Computed values

Within GLLB-SC, ordered Sn0.5Ge0.5Se0.75Te0.25 [Pm, monoclinic] (ε_[010] = +1.6%, uniaxial) is found to have an electron effective mass of 0.21 m_e. ordered Ba0.5Ca0.5ZrO3 [P4/mmm, tetragonal] was studied in r2SCAN meta-GGA, where its electron effective mass equals 0.52 m_e. Within vdW-DF-cx, ordered SrHf0.5Ti0.5O3 [Amm2, orthorhombic] ((001) in-plane biaxial strain of +0.75%) is found to have an electron effective mass of 1.87 m_e. ordered SnSe1.5S0.5 [Cm, monoclinic] was studied in PBE+D3(BJ) (remark: doubtful), where its electron effective mass equals 0.29 m_e. Within GGA-PBEsol, Ga2AlN3 [P3m1, trigonal] ((0001) in-plane biaxial strain of +3%) is found to have an electron effective mass of 0.18 m_e. Within GGA-PBEsol, Ga2BP3 [Imm2, orthorhombic] is found to have an electron effective mass of 0.33 m_e. ordered PbZr0.5Hf0.5O3 [P4/mmm, tetragonal] was studied in GGA-PBEsol (remark: doubtful), where its electron effective mass equals 0.26 m_e. ordered In0.75Al0.25N [Cm, monoclinic] ((001) in-plane biaxial strain of -0.75%) was studied in r2SCAN meta-GGA, where its electron effective mass equals 0.11 m_e. Within DFT-LDA, PbZnNCl [P3m1, trigonal] is found to have an electron effective mass of 0.33 m_e. CuLi2F3 [Immm, orthorhombic] (4.5 GPa) was studied in PBE+D3(BJ), where its electron effective mass equals 0.72 m_e. LaAs3O8 [Cm] (at 3 GPa) was studied in DFT-LDA, where its electron effective mass equals 1.30 m_e. Within GGA-PBE, LaSb2FeO6 [R3, rhombohedral] (remark: doubtful) is found to have an electron effective mass of 6.77 m_e. ZrTe2O8 [P-3m1] was studied in GGA-PBE, where its electron effective mass equals 0.59 m_e. Within GGA-PBEsol, a sheet of Bi2GaSbTe6 (remark: doubtful) is found to have an electron effective mass of 0.14 m_e. ordered HfGe0.5Si0.5O4 [C2, monoclinic] was studied in GGA-PBE, where its electron effective mass equals 0.69 m_e. Within GGA-PBE, thortveitite-type Zn2V2O7 (in the Zn2As2O7 lattice) (remark: doubtful) is found to have an electron effective mass of 1.87 m_e. Within GGA-PBEsol, LaYAl2O6 [R32, rhombohedral] (ε_[0001] = +2.4%, uniaxial) is found to have an electron effective mass of 1.27 m_e. SiGeP2O [P21, monoclinic] was studied in r2SCAN meta-GGA, where its electron effective mass equals 0.43 m_e. Within PBE+D3(BJ), a two-dimensional (2D) nanosheet of Sb2OTe2 (isotropic in-plane strain of -0.75%) is found to have an electron effective mass of 0.80 m_e. Pb2ZrSnO6 [I4/m] was studied in GGA-PBEsol, where its electron effective mass equals 0.30 m_e. GeSi2O6 [C222, orthorhombic] ((100) in-plane biaxial strain of -2%) was studied in optB88-vdW, where its electron effective mass equals 0.55 m_e. Within GGA-PBEsol, ZrTiO4 [Pc] (-1.2% biaxial strain in the (010) plane) is found to have an electron effective mass of 1.78 m_e. Within PW91, Mg3SSe2 [I-4m2, tetragonal] is found to have an electron effective mass of 0.21 m_e. LaLuAl2O6 [R32, rhombohedral] ((0001) in-plane biaxial strain of +3%) was studied in PBE+D3(BJ), where its electron effective mass equals 0.40 m_e. Within AM05, cubic perovskite CsPbBr3 is found to have an electron effective mass of 0.21 m_e. ZnO [P42/mnm] (+2% biaxial strain in the (001) plane) was studied in vdW-DF-cx, where its electron effective mass equals 0.16 m_e. As measured, unstrained ZnO (wurtzite, P63mc) has an electron mass of 0.24 m_e. ordered InTe0.125S0.125Se0.75 [R3m, rhombohedral] ((0001) in-plane biaxial strain of -3%, no out-of-plane cell relaxation) was studied in PBEsol+D3(BJ), where its electron effective mass equals 0.09 m_e. MgSnO2 [P4mm, tetragonal] was studied in PBEsol+D3, where its electron effective mass equals 0.50 m_e. Within r2SCAN meta-GGA, NaCrTe2 [R-3m] (remark: doubtful: the gap is so narrow that the bands may be inverted) is found to have an electron effective mass of 0.53 m_e. YGaO3 [R-3c] was studied in GGA-PBE, where its electron effective mass equals 0.49 m_e. MgZnGe2O6 [R3] (-1.2% uniaxial strain along [11-20]) was studied in DFT-LDA, where its electron effective mass equals 0.28 m_e. hexagonal CdH2O2 (ε_[11-20] = +3%, uniaxial) was studied in rev-vdW-DF2, where its electron effective mass equals 0.31 m_e.